According to DFT-LDA, rock-salt InTe has an electronic DOS in a window of about ±0.4 eV centered on the Fermi energy of 0.391 states/eV per atom. According to DFT (r2SCAN), orthorhombic ordered Hf0.25Ti0.75Ir in Imm2, #44 has an electronic DOS in a window of about ±0.4 eV centered on the Fermi energy of 0.643 states/eV per atom, an ω_max(Γ) of the simulation cell of 281.9 cm^-1 and a mixing enthalpy with respect to Cmmm TiIr and Cmmm HfIr of 25.62 meV/atom. At the TM level, Fe2SnGe in Immm shows an electronic DOS in a window of about ±0.4 eV centered on the Fermi energy of 0.664 states/eV per atom. According to HISS, orthorhombic Fe6Al3VSi2 in Cmmm, #65 (-0.8% uniaxial deformation along [001]) has an electronic DOS in a window of about ±0.4 eV centered on the Fermi energy of 0.266 states/eV per atom, an energy relative to the unstrained structure of 0.900 meV/atom and a uniaxial stress σ (positive in tension) of -3.495 GPa. According to DFT-LDA, tetragonal NbV2 in I41/amd, #141 has an electronic DOS in a window of about ±0.4 eV centered on the Fermi energy of 1.306 states/eV per atom. According to r²SCAN-L, monoclinic ordered Ni5Sn0.5Ge0.5 in C2/m, #12 (remark: doubtful: the cells may be in different spin or electronic states, so their differences needn't come from the stated change) has an electronic DOS in a window of about ±0.4 eV centered on the Fermi energy of 1.109 states/eV per atom. According to DFT-LDA, orthorhombic Sc2Cu3RhSi4 in C222, #21 has an electronic DOS in a window of about ±0.4 eV centered on the Fermi energy of 0.443 states/eV per atom. According to DFT (PBEsol), tetragonal MoFe3Si2 in P4/mmm, #123 has an electronic DOS in a window of about ±0.4 eV centered on the Fermi energy of 0.636 states/eV per atom and an ω_max(Γ) of the simulation cell of 441.0 cm^-1. At the optPBE-vdW level, SrLuCo4Ge4 in Cmmm shows an electronic DOS in a window of about ±0.4 eV centered on the Fermi energy of 0.705 states/eV per atom. At the DFT (PBEsol) level, tetragonal RuRh3Sn8 in P422, #89 shows an electronic DOS in a window of about ±0.4 eV centered on the Fermi energy of 0.415 states/eV per atom, a polycrystalline shear modulus in the Voigt-Reuss-Hill approximation of 62.10 GPa, an aggregate Young's modulus Y (VRH) of 160.5 GPa, an ω_max(Γ) of the simulation cell of 242.7 cm^-1, a Poisson's ratio νH in the Hill approximation of 0.292 and a polycrystalline longitudinal elastic wave velocity vl of 4.662 km s⁻¹. At the optB88-vdW level, orthorhombic La2Zn2Al4SiGe in Amm2, #38 shows an electronic DOS in a window of about ±0.4 eV centered on the Fermi energy of 0.467 states/eV per atom and a mixing enthalpy with respect to I4mm LaZnAl2Si and I4mm LaZnAl2Ge of 0.083 meV/atom. At the BEEF-vdW level, orthorhombic Ba2MgInAl6 in C222, #21 shows an electronic DOS in a window of about ±0.4 eV centered on the Fermi energy of 0.292 states/eV per atom and a mixing enthalpy with respect to I-4m2 BaMgAl3 and I-4m2 BaInAl3 of -8.278 meV/atom. At the hybrid DFT (HSE06) level, monoclinic Ba4CuAu in P2/m, #10 shows an electronic DOS in a window of about ±0.4 eV centered on the Fermi energy of 0.848 states/eV per atom and an ω_max(Γ) of the simulation cell of 92.66 cm^-1. At the DFT-LDA level, L10 MnPd in P4/mmm, #123 shows an electronic DOS in a window of about ±0.4 eV centered on the Fermi energy of 0.518 states/eV per atom and a largest on-site spin moment of 3.601 μB. As measured, MnPd (CuAuI type, P4/mmm) has an ordered moment of 4.4 μB (for Mn, 298 K, neutron diffraction). According to r²SCAN+SOC, orthorhombic Sr2CuPdAl6 in Amm2, #38 has an electronic DOS in a window of about ±0.4 eV centered on the Fermi energy of 0.383 states/eV per atom and a mixing enthalpy with respect to I4mm SrPdAl3 and I4mm SrCuAl3 of -1.341 meV/atom. At the DFT-LDA level, monoclinic Cd3FeCu2O6 in C2/m, #12 shows an electronic DOS in a window of about ±0.4 eV centered on the Fermi energy of 0.314 states/eV per atom, a spin polarisation of the electronic states near the Fermi level of -54.96 % and a largest on-site spin moment of 2.622 μB.